Computed values

- bilayer of GaSe-type Ga2SSe (S-Ga-Ga-Se from the bottom) on GaSe-type Ga2SSe (Se-Ga-Ga-S from the bottom) with its upper layer shifted 5/12 of the cell's long diagonal from AbbA AccA stacking, sites lettered from the bottom, anions in capitals, AbbA BaaB is at 1/3: r2SCAN+rVV10 (remark: not checked against measurements) relative stacking energy (reference: AbbA BaaB) 8.33 meV per unit cell, d_int (distance between the layers' facing atomic planes) 3.251 angstrom
- 2L AlTe with GaSe-type layers in antiparallel orientation and AbbA CbbC registry, sites lettered from the bottom, anions in capitals: LDA (remark: not checked against measurements) relative stacking energy (reference: AbbA BaaB) 2.97 meV per unit cell, d_int (distance between the layers' facing atomic planes) 3.329 angstrom, interlayer shear mode frequency in the rigid-layer approximation 14.6 cm^-1, rigid-layer LBM frequency 23.4 cm^-1
- bilayer of GaSe-type In2SeTe (Te-In-In-Se from the bottom) on GaSe-type In2SeTe (Se-In-In-Te from the bottom) midway between AbbA BaaB and AbbA CbbC stacking, sites lettered from the bottom, anions in capitals: r2SCAN+rVV10 (remark: not checked against measurements) relative stacking energy (reference: AbbA BaaB) 22.52 meV per unit cell, d_int (distance between the layers' facing atomic planes) 3.579 angstrom
- antiparallel bilayer of GaSe-type InS midway between AbbA BaaB and AbbA CbbC stacking, sites lettered from the bottom, anions in capitals: r2SCAN+rVV10 (remark: not checked against measurements) relative stacking energy (reference: AbbA BaaB) 20.95 meV per unit cell, d_int (distance between the layers' facing atomic planes) 3.158 angstrom
- bilayer of GaSe-type In2SSe (S-In-In-Se from the bottom) on InSe in AbbA AccA stacking, sites lettered from the bottom, anions in capitals, strained to a common lattice: rev-vdW-DF2 (remark: not checked against measurements; sensitive to the choice of valence shells) relative stacking energy (reference: AbbA BaaB) 85.80 meV per unit cell, d_int (distance between the layers' facing atomic planes) 3.734 angstrom
- antiparallel bilayer of GaSe-type InTe with its upper layer shifted 5/6 of the cell's long diagonal from AbbA AccA stacking, sites lettered from the bottom, anions in capitals, AbbA BaaB is at 1/3: r2SCAN+rVV10 (remark: not checked against measurements) relative stacking energy (reference: AbbA BaaB) 63.48 meV per unit cell, d_int (distance between the layers' facing atomic planes) 3.895 angstrom